Computed values

PdNiSi2 (P21) | DFT-PBEsol | ΔHf: -0.4 eV per atom
GaSb (gallium(III) antimonide) | LAK (remark: doubtful: it includes the strain energy of another functional's geometry) | ΔHf: -0.3 eV per atom; vs experimental value: formation enthalpy = -43.9 kJ/mol, or -0.227 eV/atom (298 K)
YLuSc2O6 (R3) | SevenNet-0 (machine-learned potential) | ΔHf: -3.5 eV per atom
HfTiCu2Ge2 (I4mm) | DFT-PBE (remark: doubtful: it includes the strain energy of another functional's geometry) | ΔHf: -0.4 eV per atom
BaSi2 (barium silicide) (P6/mmm) | PBE+D3(BJ) (remark: doubtful: it includes the strain energy of another functional's geometry) | ΔHf: -0.3 eV per atom; vs experimental value: BaSi2 (Pnma): formation enthalpy = -36.6 kcal/mol (298 K)
Ta3Si3C5 (Cm) | RPBE | ΔHf: 0.1 eV per atom
MgZnCd8Se10 (Pm) | DFT (LDA) | ΔHf: -0.5 eV per atom
Hg5SeTe4 (Cm) | PBE+D3(BJ) (remark: doubtful: it includes the strain energy of another functional's geometry) | ΔHf: -0.2 eV per atom